First-principles data

ScTa$_2$S$_4$ (#44) was studied in r2SCAN, where its cell volume per atom equals 18.4 Å³/atom. The (111) surface of Ti4VSi3 (I4/mcm) was studied in r2SCAN, where its E$_{vac}$ − E$_F$ equals 4.18 eV.